DFT results

Si (Fd-3m), ordered alloy with As on 1 of 8 Si sites, neutral Si7As cell of symmetry P-43m, in tension along [111], other stresses relaxed by RPBE -> true axial stress σt under 1% tensile strain 1.06 GPa, true axial stress σt under 2.5% tensile strain 2.64 GPa, true axial stress σt under 5% tensile strain 5.26 GPa, true axial stress σt under 7.5% tensile strain 7.80 GPa, true axial stress σt under 10% tensile strain 9.61 GPa, true axial stress σt under 12.5% tensile strain 10.9 GPa
AlN (#186), wurtzite-type, stretched along [2-1-13] with transverse and shear stresses relaxed to zero by RPBE -> true axial stress σt under 1% tensile strain 2.83 GPa, true axial stress σt under 2.5% tensile strain 6.96 GPa, true axial stress σt under 5% tensile strain 13.5 GPa, true axial stress σt under 7.5% tensile strain 19.5 GPa, true axial stress σt under 10% tensile strain 24.9 GPa, true axial stress σt under 12.5% tensile strain 29.6 GPa
RuAl (Pm-3m), in uniaxial strain normal to (110), lateral lattice held by DFT (PBEsol) -> true axial stress σt under 1.2% tensile strain 4.41 GPa, true axial stress σt under 3% tensile strain 10.3 GPa, true axial stress σt under 6% tensile strain 18.6 GPa, true axial stress σt under 9% tensile strain 24.9 GPa, true axial stress σt under 12% tensile strain 29.7 GPa, true axial stress σt under 15% tensile strain 33.2 GPa
CoSi₂ (#225), fluorite structure, [100] tension at a constant hydrostatic pressure of 8 GPa, other stress components relaxed, stress and strain relative to the hydrostatic state by DFT (PBEsol) (remark: past the first instability in r2SCAN) -> true axial stress σt under 30% tensile strain 35.4 GPa, true axial stress σt under 32.5% tensile strain 38.0 GPa, true axial stress σt under 35% tensile strain 40.4 GPa, true axial stress σt under 37.5% tensile strain 42.3 GPa, true axial stress σt under 40% tensile strain 43.9 GPa, true axial stress σt under 42.5% tensile strain 45.3 GPa
Ta (#229), uniaxial strain ⊥ (111), zero transverse strain by DFT (PBEsol) -> true axial stress σt under 18% tensile strain 28.8 GPa, true axial stress σt under 21% tensile strain 31.0 GPa, true axial stress σt under 24% tensile strain 32.9 GPa
Mo (#229), uniaxial strain ⊥ (110), zero transverse strain by RPBE (remark: past the first instability in r2SCAN) -> true axial stress σt under 21% tensile strain 39.5 GPa, true axial stress σt under 24% tensile strain 40.7 GPa, true axial stress σt under 27% tensile strain 41.1 GPa, true axial stress σt under 30% tensile strain 40.9 GPa, true axial stress σt under 33% tensile strain 40.4 GPa, true axial stress σt under 36% tensile strain 39.6 GPa
GaAs (#216), under [100] uniaxial tensile stress by DFT (PBEsol) -> true axial stress σt under 28.8% tensile strain 18.1 GPa, true axial stress σt under 30% tensile strain 18.1 GPa, true axial stress σt under 31.2% tensile strain 17.7 GPa, true axial stress σt under 32.5% tensile strain 17.3 GPa
C (#227), [100] tensile test at a constant confining pressure of 4 GPa, other stresses relaxed, stress and strain measured from the hydrostatically compressed state by r2SCAN meta-GGA -> true axial stress σt under 15% tensile strain 140.4 GPa, true axial stress σt under 17.5% tensile strain 157.5 GPa, true axial stress σt under 20% tensile strain 172.2 GPa, true axial stress σt under 22.5% tensile strain 185.2 GPa, true axial stress σt under 25% tensile strain 196.3 GPa, true axial stress σt under 27.5% tensile strain 205.3 GPa
Ge (#227), under [210] uniaxial tensile stress by RPBE -> true axial stress σt under 1% tensile strain 0.96 GPa, true axial stress σt under 2.5% tensile strain 2.31 GPa, true axial stress σt under 5% tensile strain 4.42 GPa, true axial stress σt under 7.5% tensile strain 6.20 GPa, true axial stress σt under 10% tensile strain 7.65 GPa, true axial stress σt under 12.5% tensile strain 8.89 GPa
Si3N4 (P63/m), β-Si3N4-type structure, in uniaxial strain normal to (0001), lateral lattice held by DFT (PBEsol) -> true axial stress σt under 1.2% tensile strain 6.18 GPa, true axial stress σt under 3% tensile strain 14.6 GPa, true axial stress σt under 6% tensile strain 26.9 GPa, true axial stress σt under 9% tensile strain 36.7 GPa, true axial stress σt under 12% tensile strain 44.4 GPa, true axial stress σt under 15% tensile strain 50.2 GPa
MoP (#187), WC-type phase, stretched in the [10-10] direction under uniaxial stress conditions by DFT (PBEsol) -> true axial stress σt under 1% tensile strain 2.87 GPa, true axial stress σt under 2.5% tensile strain 6.88 GPa, true axial stress σt under 5% tensile strain 13.0 GPa, true axial stress σt under 7.5% tensile strain 18.4 GPa, true axial stress σt under 10% tensile strain 23.0 GPa, true axial stress σt under 12.5% tensile strain 26.9 GPa
InP (#216), under [221] uniaxial tensile stress by DFT (PBEsol) -> true axial stress σt under 1% tensile strain 0.96 GPa, true axial stress σt under 2.5% tensile strain 2.36 GPa, true axial stress σt under 5% tensile strain 4.57 GPa, true axial stress σt under 7.5% tensile strain 6.57 GPa, true axial stress σt under 10% tensile strain 8.28 GPa, true axial stress σt under 12.5% tensile strain 9.70 GPa